Within LAK ΔSCF on r²SCAN geometries, an In atom (with a share of the trapped electrons; neighbours O at 2.15, 2.19, 2.23, 2.36 and 2.64 Å; nearest metal In at 3.07 Å; 3.87 Å from the defect) at interstitial H (charge -1; as a hydroxyl; nearest metals Ga at 2.5 Å, Ga at 2.6 Å, In at 2.8 Å, Ga at 3.1 Å and Ga at 3.1 Å) in amorphous indium gallium zinc oxide with an atomic ratio of In:Ga:Zn = 2:1:1 (remark: not checked against measurements; a learned potential made the glass; it may ionize in a larger cell; metals trap two of the electrons, and in HSE06 such forms are almost never as stable as charge +1; includes a lasting rearrangement of the glass; without the cell's charged background, about 0.2 eV higher per unit of positive charge) is found to have an In 3d XPS binding energy shift vs. the mean over In atoms in the defect-free film of -0.44 eV.